We ran HSE06 + transition-state theory with a kT/h prefactor on an O vacancy near the interface of amorphous HfO2 on amorphous In3GaZn2O8 (6.4 Å into the amorphous In3GaZn2O8 from interface 1, total charge +2, reaction: H in the O vacancy + H on a nearby anion → the vacancy + H2) (remark: one path at one site in one model; the reactants have a lower arrangement; not checked against measurements) and found that its log10(k_f/s⁻¹) with zero-point energy correction at 125 °C is -2.1 and its log10(k_f/s⁻¹) with zero-point energy correction at 400 °C is 4.3. We ran r²SCAN+rVV10 + transition-state theory with a kT/h prefactor on a •Si≡Si_3 centre near the interface of Si(001)/SiO2/HfO2 (0.6 Å into the Si from interface 4, the lower (001) face of Si against SiO2, total charge 0, reaction: Si-F + H2O → Si-OH + HF) (remark: one path at one site in one model; not checked against measurements) and found that its log10(k_f/s⁻¹) with zero-point energy correction at 125 °C is -3.2, its log10(k_f/s⁻¹) with zero-point energy correction at 400 °C is 3.6, its log10 of the ZPE-corrected reverse rate constant in s⁻¹ at 125 °C is 0.4 and its log10 of the ZPE-corrected reverse rate constant in s⁻¹ at 400 °C is 5.8. We ran r²SCAN + transition-state theory with a kT/h prefactor on a Si dangling bond (backed by three Si, a centre of the Pb family) near the interface of SiO2 on Si(001) (model 2) (1.1 Å into the Si from interface 1, total charge 0, reaction: Si-H → H in one of that atom's back bonds) (remark: one path at one site in one model; the same calculation in HSE06 missed its lab check) and found that its log10(k_f/s⁻¹) with zero-point energy correction at 125 °C is -7.1, its log10(k_f/s⁻¹) with zero-point energy correction at 400 °C is 1.3, its log10 of the ZPE-corrected reverse rate constant in s⁻¹ at 125 °C is 10.7 and its log10 of the ZPE-corrected reverse rate constant in s⁻¹ at 400 °C is 11.9. When normal Si-O bond near the interface of a-SiO2 on a-InGaZnO4 (0.1 Å into the amorphous InGaZnO4 from interface 2, total charge 0, reaction: Si-O + H2O → Si-OH + H-O) is calculated with RPBE + transition-state theory with a kT/h prefactor (remark: one path at one site in one model; not checked against measurements), the log10(k_f/s⁻¹) with zero-point energy correction at 125 °C is -2.6 and the log10(k_f/s⁻¹) with zero-point energy correction at 400 °C is 4.0. When an O vacancy near the interface of amorphous HfO2 on amorphous SiO2 (1.5 Å into the amorphous SiO2 from interface 1, total charge +1, reaction: H in the O vacancy → the vacancy + H on a nearby anion) is calculated with r²SCAN + transition-state theory with a kT/h prefactor (remark: one path at one site in one model; more than one step, with one saddle converged; not checked against measurements), the log10(k_f/s⁻¹) with zero-point energy correction at 125 °C is -18.4, the log10(k_f/s⁻¹) with zero-point energy correction at 400 °C is -5.4, the log10 of the ZPE-corrected reverse rate constant in s⁻¹ at 125 °C is 9.1 and the log10 of the ZPE-corrected reverse rate constant in s⁻¹ at 400 °C is 10.9. When a regular Al-O bond near the interface of amorphous Al2O3 on amorphous SiO2 (0.6 Å into the amorphous Al2O3 from interface 1, total charge 0, reaction: Al-O + H2 → Al-H + H-O) is calculated with r²SCAN+rVV10 + transition-state theory with a kT/h prefactor (remark: one path at one site in one model; not checked against measurements), the log10(k_f/s⁻¹) with zero-point energy correction at 125 °C is -13.4, the log10(k_f/s⁻¹) with zero-point energy correction at 400 °C is -2.4, the log10 of the ZPE-corrected reverse rate constant in s⁻¹ at 125 °C is 5.9 and the log10 of the ZPE-corrected reverse rate constant in s⁻¹ at 400 °C is 9.0. We ran HISS + transition-state theory with a kT/h prefactor on Si dangling bond back-bonded to two N and one O near the Si2N2O/Si(001) interface (3.4 Å into the amorphous Si2N2O from interface 2, total charge 0, reaction: Si-H + H′2 → Si-H′ + HH′) (remark: one path at one site in one model; not checked against measurements) and found that its log10(k_f/s⁻¹) with zero-point energy correction at 125 °C is -20.5, its log10(k_f/s⁻¹) with zero-point energy correction at 400 °C is -6.6, its log10 of the ZPE-corrected reverse rate constant in s⁻¹ at 125 °C is -20.5 and its log10 of the ZPE-corrected reverse rate constant in s⁻¹ at 400 °C is -6.6. When a trivalent carbon defect bonded to three silicon atoms near the interface of SiO2 on the polar faces of 4H-SiC (0.8 Å into the 4H-SiC from interface 2, the C face, (000-1), of 4H-SiC against SiO2, total charge 0, reaction: C-H → bare C + H on a nearby anion) is calculated with r²SCAN + transition-state theory with a kT/h prefactor (remark: one path at one site in one model; the same calculation in HSE06 missed its lab check), the log10(k_f/s⁻¹) with zero-point energy correction at 125 °C is -21.7, the log10(k_f/s⁻¹) with zero-point energy correction at 400 °C is -7.3, the log10 of the ZPE-corrected reverse rate constant in s⁻¹ at 125 °C is 7.5 and the log10 of the ZPE-corrected reverse rate constant in s⁻¹ at 400 °C is 10.0. When a-Al2O3/a-InGa3Zn2O8 interface with a nearby oxygen vacancy (6.7 Å into the amorphous InGa3Zn2O8 from interface 2, total charge 0, reaction: the O vacancy + H2 → 2 H on its cations) is calculated with r²SCAN + transition-state theory with a kT/h prefactor (remark: one path at one site in one model; not checked against measurements), the log10(k_f/s⁻¹) with zero-point energy correction at 125 °C is 0.1, the log10(k_f/s⁻¹) with zero-point energy correction at 400 °C is 5.6, the log10 of the ZPE-corrected reverse rate constant in s⁻¹ at 125 °C is 3.4 and the log10 of the ZPE-corrected reverse rate constant in s⁻¹ at 400 °C is 7.5. When a Si dangling bond (backed by two Si and one O) near the interface of Al2O3 on Si(001) (0.6 Å into the Si from interface 1, the upper (001) face of Si against Al2O3, total charge +1, reaction: Si-H + H in a bond of the channel → bare Si + H2) is calculated with HISS + transition-state theory with a kT/h prefactor (remark: one path at one site in one model; an end point may not be fully relaxed; more than one step, with one saddle converged; the same calculation in HSE06 missed its lab check), the log10(k_f/s⁻¹) with zero-point energy correction at 125 °C is 0.3 and the log10(k_f/s⁻¹) with zero-point energy correction at 400 °C is 5.7. When non-defect O atom near the interface of a-InGa3Zn2O8 with an a-HfO2 overlayer (3.0 Å into the amorphous HfO2 from interface 2, total charge +1, reaction: O-H → H on another O, sought towards the channel's middle) is calculated with r²SCAN + transition-state theory with a kT/h prefactor (remark: one path at one site in one model; not checked against measurements), the log10(k_f/s⁻¹) with zero-point energy correction at 125 °C is -2.0, the log10(k_f/s⁻¹) with zero-point energy correction at 400 °C is 4.3, the log10 of the ZPE-corrected reverse rate constant in s⁻¹ at 125 °C is -0.5 and the log10 of the ZPE-corrected reverse rate constant in s⁻¹ at 400 °C is 5.2. When a Ge dangling bond (backed by two Ge and one Si) near the interface of SiO2 on relaxed Si0.25Ge0.75(001) (0.5 Å into the Si0.25Ge0.75 from interface 2, total charge 0, reaction: Ge• + H2O → Ge-OH + H) is calculated with LC-ωPBE + transition-state theory with a kT/h prefactor (remark: one path at one site in one model; the released atom ends up bonded, not free; not checked against measurements), the log10(k_f/s⁻¹) with zero-point energy correction at 125 °C is -5.7, the log10(k_f/s⁻¹) with zero-point energy correction at 400 °C is 2.1, the log10 of the ZPE-corrected reverse rate constant in s⁻¹ at 125 °C is 0.7 and the log10 of the ZPE-corrected reverse rate constant in s⁻¹ at 400 °C is 5.9. We ran HSE06+D3(BJ) + transition-state theory with a kT/h prefactor on an S vacancy near the interface of a-Al2O3 on ML MoS2 (1.5 Å into the monolayer MoS2 from interface 1, total charge +1, reaction: H in the S vacancy → the vacancy + H on a nearby anion) (remark: one path at one site in one model; an end point may not be fully relaxed; not checked against measurements) and found that its log10(k_f/s⁻¹) with zero-point energy correction at 125 °C is -10.1 and its log10(k_f/s⁻¹) with zero-point energy correction at 400 °C is -0.5. We ran HSE06 + transition-state theory with a kT/h prefactor on a Si dangling bond (backed by three N) near the interface of Si3N4 on the polar faces of GaN (1.0 Å into the amorphous Si3N4 from interface 2, the N face, (000-1), of GaN against Si3N4, total charge 0, reaction: Si• + HF → Si-F + H) (remark: one path at one site in one model; the released atom ends up bonded, not free; not checked against measurements) and found that its log10(k_f/s⁻¹) with zero-point energy correction at 125 °C is 9.6 and its log10(k_f/s⁻¹) with zero-point energy correction at 400 °C is 11.2. We ran HISS + transition-state theory with a kT/h prefactor on an N vacancy near the interface of Si3N4 on Si(001) (0.1 Å into the Si from interface 1, total charge +1, reaction: among the atoms of the N vacancy + H2, a step that breaks H-H and forms Si-H and Si-H) (remark: one path at one site in one model; a more direct path may be much lower; not checked against measurements) and found that its log10(k_f/s⁻¹) with zero-point energy correction at 125 °C is 8.7, its log10(k_f/s⁻¹) with zero-point energy correction at 400 °C is 10.6, its log10 of the ZPE-corrected reverse rate constant in s⁻¹ at 125 °C is -18.3 and its log10 of the ZPE-corrected reverse rate constant in s⁻¹ at 400 °C is -5.3. When ordinary Si–Si bond in the vicinity of the Si(001)/Si4O5N2 interface (1.0 Å into the Si from interface 1, total charge 0, reaction: Si-Si + NH3 → Si-NH2 + H-Si) is calculated with r²SCAN + transition-state theory with a kT/h prefactor (remark: one path at one site in one model; not checked against measurements), the log10(k_f/s⁻¹) with zero-point energy correction at 125 °C is -14.6, the log10(k_f/s⁻¹) with zero-point energy correction at 400 °C is -3.1, the log10 of the ZPE-corrected reverse rate constant in s⁻¹ at 125 °C is -7.0 and the log10 of the ZPE-corrected reverse rate constant in s⁻¹ at 400 °C is 1.4. We ran HISS + transition-state theory with a kT/h prefactor on an O vacancy in the near-interface region of SiO2 on strained Si0.75Ge0.25(001) (matched to Si) (2.0 Å into the amorphous SiO2 from interface 1, total charge 0, reaction: Si-Si + H2O → Si-OH + H-Si) (remark: one path at one site in one model; not checked against measurements) and found that its log10(k_f/s⁻¹) with zero-point energy correction at 125 °C is 0.9, its log10(k_f/s⁻¹) with zero-point energy correction at 400 °C is 6.0, its log10 of the ZPE-corrected reverse rate constant in s⁻¹ at 125 °C is -17.9 and its log10 of the ZPE-corrected reverse rate constant in s⁻¹ at 400 °C is -5.1. When an In dangling bond (backed by two As and one O) near the interface of HfO2 on In-terminated InAs(001) (0.3 Å into the InAs from interface 1, the upper cation-terminated (001) face of InAs against HfO2, total charge +1, reaction: In-H + H on an anion → bare In + H2) is calculated with r²SCAN + transition-state theory with a kT/h prefactor (remark: one path at one site in one model; not checked against measurements), the log10(k_f/s⁻¹) with zero-point energy correction at 125 °C is 5.5 and the log10(k_f/s⁻¹) with zero-point energy correction at 400 °C is 8.7. We ran r²SCAN + transition-state theory with a kT/h prefactor on near-interface V_O, SiO2 on the polar faces of GaN (0.7 Å into the amorphous SiO2 from interface 1, the Ga face, (0001), of GaN against SiO2, total charge +1, reaction: H in the O vacancy → the vacancy + H on a nearby anion) (remark: one path at one site in one model; not checked against measurements) and found that its log10(k_f/s⁻¹) with zero-point energy correction at 125 °C is -14.8, its log10(k_f/s⁻¹) with zero-point energy correction at 400 °C is -3.3, its log10 of the ZPE-corrected reverse rate constant in s⁻¹ at 125 °C is -5.4 and its log10 of the ZPE-corrected reverse rate constant in s⁻¹ at 400 °C is 2.3. When a dangling bond on an N atom bonded to two Si and one Al, near Si3N4/polar-Al0.25Ga0.75N interfaces (1.2 Å into the amorphous Si3N4 from interface 1, the metal face, (0001), of Al0.25Ga0.75N against Si3N4, total charge 0, reaction: N-H + H′2 → N-H′ + HH′) is calculated with RPBE + transition-state theory with a kT/h prefactor (remark: one path at one site in one model; an end point may not be fully relaxed; more than one step, with one saddle converged; not checked against measurements), the log10(k_f/s⁻¹) with zero-point energy correction at 125 °C is -1.2 and the log10(k_f/s⁻¹) with zero-point energy correction at 400 °C is 4.8. We ran RPBE + transition-state theory with a kT/h prefactor on near-interfacial V_O in Si0.5Ge0.5(001)/SiO2/HfO2 (Si0.5Ge0.5 pseudomorphic to Si) (0.3 Å into the Si0.5Ge0.5 from interface 1, the upper (001) face of Si0.5Ge0.5 against SiO2, total charge 0, reaction: Si-Si + H2 → Si-H + H-Si) (remark: one path at one site in one model; not checked against measurements) and found that its log10(k_f/s⁻¹) with zero-point energy correction at 125 °C is -17.3, its log10(k_f/s⁻¹) with zero-point energy correction at 400 °C is -4.7, its log10 of the ZPE-corrected reverse rate constant in s⁻¹ at 125 °C is -3.5 and its log10 of the ZPE-corrected reverse rate constant in s⁻¹ at 400 °C is 3.5. When normal Hf-O bond near the interface of a-HfO2 on a-InGaZn4O7 (1.7 Å into the amorphous HfO2 from interface 2, total charge 0, reaction: among the atoms of Hf-O + HF, a step that breaks In-F, Zn-F, Hf-O, Hf-O and O-H and forms Zn-O, O-H, Hf-F and Hf-F) is calculated with RPBE + transition-state theory with a kT/h prefactor (remark: one path at one site in one model; a more direct path may be much lower; may include a change elsewhere in the stack; not checked against measurements), the log10(k_f/s⁻¹) with zero-point energy correction at 125 °C is -9.8, the log10(k_f/s⁻¹) with zero-point energy correction at 400 °C is -0.3, the log10 of the ZPE-corrected reverse rate constant in s⁻¹ at 125 °C is 4.4 and the log10 of the ZPE-corrected reverse rate constant in s⁻¹ at 400 °C is 8.1. When an O vacancy near the interface of amorphous Al2O3 on bixbyite In2O3(001) (0.0 Å into the bixbyite In2O3 from interface 1, total charge 0, reaction: the O vacancy + H2 → 2 H on its cations) is calculated with HSE06 + transition-state theory with a kT/h prefactor (remark: one path at one site in one model; not checked against measurements), the log10(k_f/s⁻¹) with zero-point energy correction at 125 °C is 2.7, the log10(k_f/s⁻¹) with zero-point energy correction at 400 °C is 7.1, the log10 of the ZPE-corrected reverse rate constant in s⁻¹ at 125 °C is 1.5 and the log10 of the ZPE-corrected reverse rate constant in s⁻¹ at 400 °C is 6.4. We ran r²SCAN + transition-state theory with a kT/h prefactor on a regular Hf-O bond near the interface of orthorhombic Hf0.5Zr0.5O2(100) on amorphous SiO2 (0.2 Å into the orthorhombic Hf0.5Zr0.5O2 from interface 1, total charge 0, reaction: among the atoms of Hf-O + H2O, a step that breaks Hf-O, O-Si and O-H and forms O-H) (remark: one path at one site in one model; a more direct path may be much lower; not checked against measurements) and found that its log10(k_f/s⁻¹) with zero-point energy correction at 125 °C is 2.5, its log10(k_f/s⁻¹) with zero-point energy correction at 400 °C is 7.0, its log10 of the ZPE-corrected reverse rate constant in s⁻¹ at 125 °C is 5.2 and its log10 of the ZPE-corrected reverse rate constant in s⁻¹ at 400 °C is 8.6. When ordinary Ge–Ge bond in the vicinity of the Ge(001)/GeO2 interface (1.1 Å into the Ge from interface 1, total charge 0, reaction: Ge-Ge + H2 → Ge-H + H-Ge) is calculated with HISS + transition-state theory with a kT/h prefactor (remark: one path at one site in one model; the reactants have a lower arrangement; not checked against measurements), the log10(k_f/s⁻¹) with zero-point energy correction at 125 °C is -16.8 and the log10(k_f/s⁻¹) with zero-point energy correction at 400 °C is -4.4. When a regular As-As bond near the Al2O3/As-terminated In0.5Ga0.5As(001) interface (1.2 Å into the In0.5Ga0.5As from interface 1, the upper As-terminated (001) face of In0.5Ga0.5As against Al2O3, total charge 0, reaction: among the atoms of As-As + HF, a step that breaks As-As, Al-O and F-H and forms As-As, As-H, Al-F and Al-F) is calculated with HSE06 + transition-state theory with a kT/h prefactor (remark: one path at one site in one model; a more direct path may be much lower; an end point may not be fully relaxed; not checked against measurements), the log10(k_f/s⁻¹) with zero-point energy correction at 125 °C is 9.7, the log10(k_f/s⁻¹) with zero-point energy correction at 400 °C is 11.2, the log10 of the ZPE-corrected reverse rate constant in s⁻¹ at 125 °C is -9.9 and the log10 of the ZPE-corrected reverse rate constant in s⁻¹ at 400 °C is -0.3. When non-defect O atom near the interface of a-In2O3 with an a-HfO2 overlayer (3.2 Å into the amorphous HfO2 from interface 1, total charge +1, reaction: O-H → H on another O, sought towards the channel's middle) is calculated with HISS + transition-state theory with a kT/h prefactor (remark: one path at one site in one model; not checked against measurements), the log10(k_f/s⁻¹) with zero-point energy correction at 125 °C is 8.0, the log10(k_f/s⁻¹) with zero-point energy correction at 400 °C is 10.3, the log10 of the ZPE-corrected reverse rate constant in s⁻¹ at 125 °C is 2.6 and the log10 of the ZPE-corrected reverse rate constant in s⁻¹ at 400 °C is 7.1. We ran RPBE + transition-state theory with a kT/h prefactor on Si• with Ge, O and Si back bonds near the interface of HfO2/SiO2 on Si0.75Ge0.25(001) coherently strained to Si (0.6 Å into the Si0.75Ge0.25 from interface 1, the upper (001) face of Si0.75Ge0.25 against SiO2, total charge 0, reaction: among the atoms of Si-Cl + H2O, a step that breaks Si-Cl and O-H and forms Si-O, Hf-Cl and O-H) (remark: one path at one site in one model; a more direct path may be much lower; not checked against measurements) and found that its log10(k_f/s⁻¹) with zero-point energy correction at 125 °C is -13.4, its log10(k_f/s⁻¹) with zero-point energy correction at 400 °C is -2.4, its log10 of the ZPE-corrected reverse rate constant in s⁻¹ at 125 °C is -39.8 and its log10 of the ZPE-corrected reverse rate constant in s⁻¹ at 400 °C is -18.0. When a regular Al-O bond near the interface of Al2O3 on Ga-terminated GaAs(001) (1.2 Å into the amorphous Al2O3 from interface 1, the upper cation-terminated (001) face of GaAs against Al2O3, total charge 0, reaction: Al-O + H2 → Al-H + H-O) is calculated with r²SCAN+rVV10 + transition-state theory with a kT/h prefactor (remark: one path at one site in one model; not checked against measurements), the log10(k_f/s⁻¹) with zero-point energy correction at 125 °C is 2.3, the log10(k_f/s⁻¹) with zero-point energy correction at 400 °C is 6.8, the log10 of the ZPE-corrected reverse rate constant in s⁻¹ at 125 °C is 10.4 and the log10 of the ZPE-corrected reverse rate constant in s⁻¹ at 400 °C is 11.6. We ran HISS + transition-state theory with a kT/h prefactor on an unsaturated bond on a Si atom bonded to three other Si atoms, close to the interface of HfO2 on Si(001) (0.6 Å into the Si from interface 1, the upper (001) face of Si against HfO2, total charge 0, reaction: Si-H → H in one of that atom's back bonds) (remark: one path at one site in one model; the same calculation in HSE06 missed its lab check) and found that its log10(k_f/s⁻¹) with zero-point energy correction at 125 °C is -7.2 and its log10(k_f/s⁻¹) with zero-point energy correction at 400 °C is 1.3. We ran HISS + transition-state theory with a kT/h prefactor on near-interface O vacancy in Al2O3/GaN(0001) (0.8 Å into the amorphous Al2O3 from interface 1, the Ga face, (0001), of GaN against Al2O3, total charge +2, reaction: H in the O vacancy + H on a nearby anion → the vacancy + H2) (remark: one path at one site in one model; not checked against measurements) and found that its log10(k_f/s⁻¹) with zero-point energy correction at 125 °C is -8.5, its log10(k_f/s⁻¹) with zero-point energy correction at 400 °C is 0.5, its log10 of the ZPE-corrected reverse rate constant in s⁻¹ at 125 °C is 5.8 and its log10 of the ZPE-corrected reverse rate constant in s⁻¹ at 400 °C is 8.9. We ran HISS + transition-state theory with a kT/h prefactor on a-Al2O3/a-InGaZnO4 interface with a nearby oxygen vacancy (2.0 Å into the amorphous Al2O3 from interface 1, total charge +2, reaction: H in the O vacancy + H on a nearby anion → the vacancy + H2) (remark: one path at one site in one model; not checked against measurements) and found that its log10(k_f/s⁻¹) with zero-point energy correction at 125 °C is -7.1, its log10(k_f/s⁻¹) with zero-point energy correction at 400 °C is 1.3, its log10 of the ZPE-corrected reverse rate constant in s⁻¹ at 125 °C is 7.3 and its log10 of the ZPE-corrected reverse rate constant in s⁻¹ at 400 °C is 9.8.